With MS-B86bl, we obtain for a (100) film of TiPd (about 11 Å thick, with Pt for the outermost Pd) a density of states within about 0.2 eV of the Fermi energy of 0.964 states/eV per atom.

With DFT-PBEsol, we obtain for a (110) slab of intermetallic IrRh2Ni2Al5 [P4/mmm] (4.2 Å film) a calculated bandgap of 0.0 eV.

Calculations on a neutral silver monovacancy (VAg) (next to 2 Ag, 4 Al and 6 Zn) in intermetallic Ag3Zn4Al2 [C2/m] (36-atom cell, from the pure elements) with PET-OMat-S (machine-learned potential) yield a defect formation energy of 0.5 eV.

Calculations on intermetallic Ti2TaSn [P4/mmm] with mBEEF yield a density of states within about 0.2 eV of the Fermi energy of 0.680 states/eV per atom and a mean magnitude of the group velocity on the Fermi surface of 3.705 10⁵ m/s.

With DFT-r2SCAN, we obtain for neutral lithium in an interstitial position (Li_{i}) in LaOH [F-43m] (24-atom cell) a maximum displacement of a host atom from its unrelaxed position of 0.330 Å.

Calculations on a neutral titanium monovacancy (VTi) in Ba3Ti2SnO9 (barium titanium tin oxide) [P-3m1] (30-atom cell, from the pure elements) with DFT-HSE06 (remark: doubtful: it includes the strain energy of another functional's geometry) yield a defect formation energy of 16.1 eV.

With DFT-HSE06, we obtain for a neutral Se vacancy in InSeS [P21/c] (24-atom cell) a calculated max. energy gap near EF of 1.768 eV and a calculated gap between the highest occupied and lowest unoccupied levels of 1.768 eV.

With DFT-PBEsol, we obtain for SrNi5P2 (strontium nickel phosphide) [Immm] a cell volume per atom of 13 Å3/atom.

Calculations on a selenium dopant on a sulfur site (SeS) (site 1 of 2) in cadmium sulfide [Pmmn] (1 in 12) with MACE-MPA-0 (machine-learned potential) yield an energy of substitution of 0.0 eV.

With r2SCAN+rVV10, we obtain for Zr2NiGe2 [C2/m] an E_f of -0.9 eV/atom.

With N12-SX, we obtain for a film with its surfaces parallel to the (11-20) planes of KZnP (potassium zinc phosphide) (about 8 Å thick, with Rb for the outermost K) a calculated min. direct gap of 2.106 eV.

Calculations on I substituting for Br (1-fold site) in NbOBr3 [P-421m] (1 in 24) with HSE06+D3 yield an a-axis length of 11.94 Å, a unit cell dimension c of 3.909 Å, a mean dopant–nearest-neighbour distance of 2.635 Å and a lattice volume change on a per-atom basis of 1.201 %.